First-principles data

[TASK] Ga dangling bond with three N back-bonds plus an added Cl atom near the interface between SiO2 and the polar faces of GaN, 0.6 Å deep in GaN, interface 1, Ga-face (0001) GaN/SiO2 (remark: one site in one model; one charge is only metastable; a lower structure may be missing; the passivant doesn't stay bonded at the defect; the defect moves or rebonds away from this site; its depth differs with its charge; the same calculation in HSE06 missed its lab check): transition level above valence band of GaN (-1/-2) = 3.91 eV
[r2SCAN] near-interface V_O–H defect in the Al2O3/GaN(0001) stack, depth 1.1 Å in a-Al2O3 from interface 1 with the Ga face (0001) of GaN (remark: one site in one model; one charge is only metastable; the passivant doesn't stay bonded at the defect; includes a wider rearrangement of the stack; the same calculation in HSE06 missed its lab check): transition level above valence band of GaN (+2/+1) = -0.35 eV